formula, symmetry, method, result
Cd2Na2O6Os, C2/m, r²SCAN, total magnetic moment per atom 0.00 μ_B/atom
CoPd2Cu, P4/mmm, r²SCAN, total magnetic moment per atom 0.64 μ_B/atom
NiPd2Pt, P4/mmm, HSE, calculated VBM–CBM gap 0.00 eV
Ga5Mg4Sc, P4/mmm, r²SCAN, shortest Mg–Ga bond length 2.87 Å; shortest Sc–Ga bond length 2.92 Å